{"formula": "β-Si3N4(0001) with 6.0 NH2 and 6.0 NH per nm²", "case": "N atom (in C10H24MoN3; bonded to 2 C and Mo) of the adsorbed product of the step N-H* + Mo(NtBu)2(NMe2)2 → N-Mo(NtBu)2(NMe2)* + HNMe2, coverage 0.67 per nm²", "xc": "HSE06 ΔSCF on r2SCAN+rVV10 geometries", "remark": "its lab check passed, but had no case like this; the product may have lower forms", "N 1s XPS peak position on a binding-energy scale zeroed at the adsorbate-free surface's vacuum level and calibrated with one measured line [eV]": 402.35, "N 1s binding energy shift relative to the substrate peak [eV]": 1.91}
{"formula": "SiO₂(101) (α-cristobalite, single SiOH: 4.9 nm⁻²)", "case": "N atom (in C4H13N2Si; bonded to 2 C and Si) of the adsorbed product of the step O-H* + SiH(NMe2)3 → O-SiH(NMe2)2* + HNMe2, coverage 0.61 per nm²", "xc": "HSE06 ΔSCF on r2SCAN+rVV10 geometries", "remark": "its lab check passed, but had no case like this; the product may have lower forms", "N 1s XPS peak position on a binding-energy scale zeroed at the adsorbate-free surface's vacuum level and calibrated with one measured line [eV]": 404.29}